Computed values

DFT (PBEsol) run on (110) CoCrTi2 surface (Fm-3m, #225), 6.3 Å thick film finished: electronic density of states near the Fermi level (within about 0.2 eV) = 1.091 states/eV per atom, spin polarisation in the vicinity of the Fermi level = -29.29 %, largest single-site spin moment (m_max) = 2.343 μB
DFT (PBEsol) run on WPt5 (R32), (10-10) surface, 4.2 Å film finished: electronic density of states near the Fermi level (within about 0.2 eV) = 0.871 states/eV per atom
r2SCAN meta-GGA run on (100) RhScLaSi2 surface (I-4m2, #119), 6.2 Å thick film finished: electronic density of states near the Fermi level (within about 0.2 eV) = 0.589 states/eV per atom
r2SCAN meta-GGA run on (110) Zn2ZrSc surface (P4/mmm, #123), 6.9 Å thick film finished: electronic density of states near the Fermi level (within about 0.2 eV) = 1.047 states/eV per atom
DFT-LDA run on Al3Ag5, (100) slab, ~9 Å thick ({103} of the parent tetragonal lattice), outermost Ag replaced by Au finished: electronic density of states near the Fermi level (within about 0.2 eV) = 0.327 states/eV per atom
rMS-RPBEl run on Zn2CuTa, (110) slab, thickness ~8 Å, Au replacing the outermost Cu atoms finished: electronic density of states near the Fermi level (within about 0.2 eV) = 0.366 states/eV per atom
r2SCAN+D3(BJ) run on (100) GaZn2La3 surface (Cmmm, #65), 7.8 Å thick film (remark: doubtful) finished: electronic density of states near the Fermi level (within about 0.2 eV) = 0.724 states/eV per atom
vdW-DF2 run on ZrRhGa (P-62m), (10-10) surface, 12.5 Å film finished: electronic density of states near the Fermi level (within about 0.2 eV) = 0.659 states/eV per atom
HSE06 hybrid DFT run on (110) BiSn4Te5 surface (I4/m, #87), 21.1 Å thick film (remark: doubtful) finished: electronic density of states near the Fermi level (within about 0.2 eV) = 0.368 states/eV per atom
DFT (PBEsol) run on ZrMoSi (Pnma), (010) surface, 5.2 Å film finished: electronic density of states near the Fermi level (within about 0.2 eV) = 0.998 states/eV per atom
r2SCAN meta-GGA run on (10-11) Mn7Zr6 surface (R-3m, #166), 4.2 Å thick film finished: electronic density of states near the Fermi level (within about 0.2 eV) = 1.256 states/eV per atom
DFT (PBEsol) run on (100) AlGa2Hf2 surface (Fdd2, #43), 4.7 Å thick film finished: electronic density of states near the Fermi level (within about 0.2 eV) = 0.770 states/eV per atom
OFR2 run on (111) Cu3Si surface (Pm-3m, #221), 10.4 Å thick film finished: electronic density of states near the Fermi level (within about 0.2 eV) = 0.369 states/eV per atom
DFT-LDA run on (100) NiCuLaGe2 surface (P4/nmm, #129), 6.3 Å thick film finished: electronic density of states near the Fermi level (within about 0.2 eV) = 0.804 states/eV per atom
DFT (PBEsol) run on (10-10) MoSc6As2 surface (P-62m, #189), 12.6 Å thick film finished: electronic density of states near the Fermi level (within about 0.2 eV) = 0.888 states/eV per atom
optB88-vdW run on Al2GaLa2Ge (P-6m2, #187) finished: electronic density of states near the Fermi level (within about 0.2 eV) = 0.455 states/eV per atom
SG4 run on Ru2Y4Mg3 (P2/m, #10) finished: electronic density of states near the Fermi level (within about 0.2 eV) = 0.793 states/eV per atom
r2SCAN meta-GGA run on (100) Y3Ge2 surface (P4/mbm, #127), 7.5 Å thick film finished: electronic density of states near the Fermi level (within about 0.2 eV) = 1.251 states/eV per atom
DFT (PBEsol) run on (11-20) Zn2CuBa surface (R3m, #160), 4.3 Å thick film finished: electronic density of states near the Fermi level (within about 0.2 eV) = 0.897 states/eV per atom
r2SCAN+SOC run on (100) In5Pt surface (I4/mcm, #140), 10.5 Å thick film finished: electronic density of states near the Fermi level (within about 0.2 eV) = 0.464 states/eV per atom
vdW-DF-cx run on (010) SnNiCuAg surface (Ama2, #40), 4.5 Å thick film finished: electronic density of states near the Fermi level (within about 0.2 eV) = 0.496 states/eV per atom
optB88-vdW run on NbCaB4, (11-20) slab, around 8 Å in thickness finished: electronic density of states near the Fermi level (within about 0.2 eV) = 0.406 states/eV per atom
r2SCAN+rVV10 run on (001) TaHfSi surface (I4/mmm, #139), 21.7 Å thick film finished: electronic density of states near the Fermi level (within about 0.2 eV) = 0.504 states/eV per atom
BEEF-vdW run on BaAuO2 (R-3m) finished: electronic density of states near the Fermi level (within about 0.2 eV) = 1.562 states/eV per atom, mean Fermi speed = 1.460 10⁵ m/s